Calculations on CoSn4 (Ccce) with LDA (VWN) yield a DOS near E_F (about ±0.4 eV) of 0.462 states/eV per atom.

Calculations on AlAu₂Ag₂ (C2/m) with PBEsol yield a DOS near E_F (about ±0.4 eV) of 0.265 states/eV per atom and a highest Gamma-point phonon wavenumber of the calculated cell of 219.5 1/cm.

Calculations on fluorite-type CoSi₂ (Fm-3m) with GAM yield a DOS near E_F (about ±0.4 eV) of 0.305 states/eV per atom.

With HSE06, we obtain for PdCuBa₄O₆ (C2/m) a DOS near E_F (about ±0.4 eV) of 0.120 states/eV per atom.

Calculations on Zn₃Pd₂NiSc₆ (Cmmm) with PBEsol yield a DOS near E_F (about ±0.4 eV) of 0.725 states/eV per atom, a Hill shear modulus of 43.69 GPa, a VRH-averaged elastic modulus E of 114.4 GPa, a highest Gamma-point phonon wavenumber of the calculated cell of 257.0 1/cm, a Sc₂NiZn–Sc₂PdZn mixing energy (P4/mmm endmembers as reference) of 5.552 meV atom⁻¹ and a VRH Poisson's ratio of 0.309.

Calculations on Y2In2Se (C2/m) with HISS yield a DOS near E_F (about ±0.4 eV) of 0.185 states/eV per atom.

With PBEsol, we obtain for Ga4AlBN2As4 (Cm) a DOS near E_F (about ±0.4 eV) of 0.091 states/eV per atom, a Hill shear modulus of 47.67 GPa, a VRH-averaged elastic modulus E of 122.3 GPa, a highest Gamma-point phonon wavenumber of the calculated cell of 616.3 1/cm, a Ga₂AlNAs₂–Ga₂BNAs₂ mixing energy (P3m1 endmembers as reference) of 18.04 meV atom⁻¹ and a VRH Poisson's ratio of 0.283.

Calculations on SbTe₅ (P2/m) with LDA yield a DOS near E_F (about ±0.4 eV) of 0.459 states/eV per atom.

With HSE06, we obtain for Pt₂Nb₃Ta₅ (Amm2) a DOS near E_F (about ±0.4 eV) of 0.828 states/eV per atom and a Nb₄Pt–Ta₄Pt mixing energy (Fmmm endmembers as reference) of 2.368 meV atom⁻¹.

Calculations on VHf₃O₈ (Immm) with LDA yield a DOS near E_F (about ±0.4 eV) of 0.299 states/eV per atom, a near-E_F spin polarization of 97.88 % and a largest on-site spin moment of 0.972 μ_B.

Calculations on PtWTa₂Se₈ (P3m1) with LDA yield a DOS near E_F (about ±0.4 eV) of 0.537 states/eV per atom.

With N12, we obtain for Rh₂Cd₂Ge (C2/m) a DOS near E_F (about ±0.4 eV) of 0.432 states/eV per atom.